crystal, symmetry, system, functional, density of states within about 0.4 eV of the Fermi level [states/eV per atom]
L12 Pt3Ag, Pm-3m, "Y substituting for Ag, 12.5% Y", r²SCAN, 0.825
ZrNiAl-type ScRuSi, -, "bismuth substitutional on silicon (9-fold site), 1 in 9", r2SCAN+SOC, 0.318
orthorhombic Al4N2PSb, Amm2, -, HSE, 0.112
orthorhombic Mg5La6Ag, Cmmm, -, r2SCAN+SOC, 0.996